{"formula": "LaSbOSe2", "sg": "P4/nmm, no. 129", "xc": "rev-vdW-DF2", "energy of formation [eV per atom]": -1.75}
{"formula": "Cu8TlAl27As18Se18", "sg": "Pm, no. 6", "case": "no spin", "xc": "r²SCANh", "energy of formation [eV per atom]": -0.70}
{"formula": "Pt7Ag3", "sg": "Amm2", "xc": "MS2", "energy of formation [eV per atom]": 0.05}
{"formula": "Rh3BSb", "sg": "P-1, no. 2", "xc": "r²SCAN", "energy of formation [eV per atom]": -0.41}
{"formula": "Mg7Cd8SnSe8S8", "sg": "Cm, no. 8", "xc": "HSEsol", "energy of formation [eV per atom]": -1.03}
{"formula": "ordered CuAlTe0.5S1.5", "sg": "C2, no. 5", "xc": "r²SCAN+rVV10", "energy of formation [eV per atom]": -0.78}
{"formula": "CaMnCl4", "sg": "I41/a, no. 88", "xc": "r²SCAN+U+rVV10", "energy of formation [eV per atom]": -2.15}
{"formula": "MgAl(HPO4)(PO4)·2H2O", "sg": "P21, no. 4", "xc": "r²SCAN", "energy of formation [eV per atom]": -2.12}
{"formula": "Y4BiSe2", "sg": "Cmcm", "xc": "r²SCAN+rVV10", "energy of formation [eV per atom]": -1.49}
{"formula": "Y5Zn2", "sg": "C2/c", "xc": "r²SCAN", "energy of formation [eV per atom]": -0.18}
{"formula": "Sc3Sb", "sg": "Cmcm, no. 63", "xc": "r²SCAN+rVV10", "energy of formation [eV per atom]": -0.65}
{"formula": "Ca4In2O", "sg": "I41/amd, no. 141", "xc": "r²SCAN+rVV10", "energy of formation [eV per atom]": -1.29}
{"formula": "Pb3(PO4)2", "sg": "C2/c, no. 15", "xc": "HSE06", "energy of formation [eV per atom]": -1.93, "experiment": "formation enthalpy = -620.3 kcal/mol (single crystal, 298 K)"}
{"formula": "Sc12Ni6Ge", "sg": "Im-3, no. 204", "xc": "r²SCAN", "energy of formation [eV per atom]": -0.41}
{"formula": "CaNi4P3", "sg": "P4/mmm, no. 123", "xc": "r²SCAN+rVV10", "energy of formation [eV per atom]": -0.76}
{"formula": "Sr8Al11SbO24Se2", "sg": "P-4", "xc": "HSE06", "energy of formation [eV per atom]": -2.94}